At the PBEsol level, Cd4SSeTe2 (R3m) shows a cell volume per atom of 30.2 Å^3/atom.

At the PBE level, Tl3SbCl6 (Fm-3m, cubic) (at 1.5 GPa) shows a lattice constant a of 11.05 Å, a ρ of 4.661 g/cm³, an average nearest-neighbor distance of 2.909 Å, a shortest Tl–neighbor distance in the first coordination shell of 2.902 Å, a largest Tl–ligand distance in the first coordination shell of 3.910 Å and a (V − V0)/V0 of -6.845 %.

At the r2SCAN level, MgS (P63mc, hexagonal) (-2.4% biaxial strain in the (0001) plane) shows a calculated energy band gap of 4.36 eV.

At the PBE level, AgCuNiSn (F-43m, cubic) shows a near-Fermi-level density of states (DOS, window half-width ≈ 0.2 eV) of 0.417 states/eV per atom and a mean carrier speed at the Fermi energy of 8.007 10⁵ m/s.

At the PBEsol level, GaAl3N4 (Pm, monoclinic) (-2% biaxial strain in the (010) plane) shows a reciprocal of the direction-averaged inverse hole effective mass of 0.656 m₀, a strain energy per atom of 10.44 meV atom⁻¹ and a mean biaxial stress (tension positive) of -7.814 GPa.

According to PBEsol, In2PSb (P3m1, trigonal) (-3.6% biaxial strain in the (10-10) plane, other dimensions held) (remark: doubtful) has a strain energy per atom of 34.63 meV atom⁻¹.

According to PBE, La2RuVO6 (P4/mmm, tetragonal) (at 5 GPa) has a cell volume per atom of 12.0 Å^3/atom.

At the r2SCAN+D3(BJ) level, InAlPCl (R3m, rhombohedral) shows an electron band mass of 0.37 m₀.

According to PBE, Al3PAsSb (P3m1) (remark: doubtful: it includes the strain energy of another functional's geometry) has a ΔEf of -0.37 eV/atom.

At the PBEsol level, TaV7N8 (Fmm2) shows a near-Fermi-level density of states (DOS, window half-width ≈ 0.4 eV) of 0.189 states/eV per atom.

At the PBE level, Ru2Ir2Cu3Al7 (P4mm, tetragonal) (+2.4% biaxial strain in the (100) plane) shows a cell volume per atom of 13.9 Å^3/atom.

At the PBE level, Lu12Fe2Pb3 (I4/mmm, tetragonal) shows a total magnetic moment per atom of 0.08 μB per atom.

At the optB88-vdW level, Mo3ReS8 (Pmm2, orthorhombic) (-1% biaxial strain in the (010) plane) shows a near-Fermi-level density of states (DOS, window half-width ≈ 0.4 eV) of 0.231 states/eV per atom.

At the PBEsol level, IrNi3Ge2Si2 (Pm) (+3% biaxial strain in the (100) plane) shows a near-Fermi-level density of states (DOS, window half-width ≈ 0.2 eV) of 0.339 states/eV per atom, a strain energy per atom of 16.44 meV atom⁻¹ and a mean biaxial stress (tension positive) of 6.502 GPa.

According to MACE-MPA-0 (machine-learned potential), SrPbZr2O6 (Pmm2) has a cell volume per atom of 15.1 Å^3/atom.

According to PBEsol, Ru3CoAl6 (P3m1, trigonal) (+0.5% uniaxial strain along [1-100]) has a lattice constant a of 4.141 Å, a cell parameter along the c axis of 10.02 Å, a ρ of 5.867 g/cm³, an average nearest-neighbor distance of 2.470 Å, a shortest Ru–neighbor distance in the first coordination shell of 2.460 Å and a largest Ru–ligand distance in the first coordination shell of 2.852 Å.